compound & system & method & remark & result \\
\hline
gaseous Li(O2CH)⁺ & doublet, rearranged, cation of: (formato)lithium & ωB97X-D3(BJ) & - & zero-point energy 0.588 eV; lowest harmonic wavenumber 92 cm-1; highest harmonic wavenumber 2979 cm-1 \\
gaseous ZrF4(SMe2)⁻ & doublet, in loosely held pieces, anion of: (dimethyl sulfide)tetrafluorozirconium & ωB97X-D3(BJ) & - & zero-point energy 2.149 eV \\
gaseous AlH3(thf)⁺ & doublet, cation of: trihydrido(tetrahydrofuran)aluminium & ωB97X-D3(BJ) & - & zero-point energy 3.768 eV \\
gaseous Co(allyl)(CO)3⁺ & doublet, cation of: (allyl)tricarbonylcobalt & ωB97X-D3(BJ) & - & zero-point energy 2.621 eV \\
gaseous GaMe2(O2CH) & name: (formato)dimethylgallium & ωB97X-D3(BJ) & - & zero-point energy 2.623 eV \\
gaseous GeH(OMe)2⁺ & singlet, cation of: hydridodimethoxogermanium & ωB97X-D3(BJ) & - & zero-point energy 2.533 eV \\
gaseous Si(OH)3⁻ & singlet, anion of: trihydroxosilicon & ωB97X-D3(BJ) & - & zero-point energy 1.118 eV; lowest harmonic wavenumber 146 cm-1; highest harmonic wavenumber 3911 cm-1 \\
gaseous CF2ClCF2Cl⁻ & doublet, much stretched, anion of: 1,2-dichlorotetrafluoroethane & ωB97X-D3(BJ) & - & zero-point energy 0.619 eV; lowest harmonic wavenumber 56 cm-1; highest harmonic wavenumber 1343 cm-1 \\
gaseous Se(tBu)Cl⁺ & doublet, cation of: (tert-butyl)chloroselenium & ωB97X-D3(BJ) & - & zero-point energy 3.364 eV \\
gaseous InCl(NMe2)2⁻ & doublet, anion of: chlorobis(dimethylamido)indium & ωB97X-D3(BJ) & - & zero-point energy 4.414 eV \\
gaseous WCl3 & name: tungsten trichloride & ωB97X-D3(BJ) & - & zero-point energy 0.095 eV \\
gaseous Co(C2H4)2⁺ & triplet, cation of: bis(ethylene)cobalt & ωB97X-D3(BJ) & - & zero-point energy 2.915 eV \\
gaseous WO(OH)⁺ & triplet, cation of: hydroxooxotungsten & ωB97X-D3(BJ) & - & zero-point energy 0.432 eV \\
gaseous MoO2Me & name: methyldioxomolybdenum & ωB97X-D3(BJ) & - & zero-point energy 1.118 eV; lowest harmonic wavenumber 92 cm-1; highest harmonic wavenumber 3186 cm-1 \\
gaseous SnH3Me & name: trihydrido(methyl)tin & ωB97X-D3(BJ) & - & zero-point energy 1.543 eV; lowest harmonic wavenumber 118 cm-1; highest harmonic wavenumber 3171 cm-1 \\
gaseous SiF3Br⁺ & doublet, cation of: bromotrifluorosilane & ωB97X-D3(BJ) & - & zero-point energy 0.285 eV; lowest harmonic wavenumber 102 cm-1; highest harmonic wavenumber 1116 cm-1 \\
gaseous CH3CCl3⁻ & doublet, in loosely held pieces, anion of: 1,1,1-trichloroethane & ωB97X-D3(BJ) & - & zero-point energy 1.211 eV; lowest harmonic wavenumber 26 cm-1; highest harmonic wavenumber 3142 cm-1 \\
gaseous SO2Cl & name: chlorodioxosulfur & ωB97X-D3(BJ) & - & zero-point energy 0.258 eV \\
gaseous IrI⁺ & quartet, cation of: iridium monoiodide & ωB97X-D3(BJ) & the ion may have a lower form & zero-point energy 0.017 eV; harmonic wavenumber 276 cm-1 \\
gaseous RuCl3Br⁺ & doublet, cation of: bromotrichlororuthenium & ωB97X-D3(BJ) & - & zero-point energy 0.140 eV; lowest harmonic wavenumber 41 cm-1; highest harmonic wavenumber 510 cm-1 \\
gaseous CoClBr⁺ & quintet, cation of: bromochlorocobalt & ωB97X-D3(BJ) & - & zero-point energy 0.051 eV \\
gaseous MgH(NMe2)⁺ & doublet, cation of: (dimethylamido)hydridomagnesium & ωB97X-D3(BJ) & - & zero-point energy 2.321 eV \\
gaseous TaMeCl & name: chloro(methyl)tantalum & ωB97X-D3(BJ) & a ground state's spin is unsure & zero-point energy 0.936 eV; lowest harmonic wavenumber 72 cm-1; highest harmonic wavenumber 3143 cm-1 \\
gaseous HfH(NMe2)2⁺ & singlet, cation of: bis(dimethylamido)hydridohafnium & ωB97X-D3(BJ) & - & zero-point energy 4.654 eV \\